near-interfacial V_O defect with one F atom added, a-SiO2 on a-InGaZnO4, model #2 (2.3 Å into the a-InGaZnO4 from interface 1) was studied in r²SCAN (remark: one site in one model; shallow levels aren't counted), where its equilibrium charge state over the entire bandgap of amorphous InGaZnO4 equals 1 e.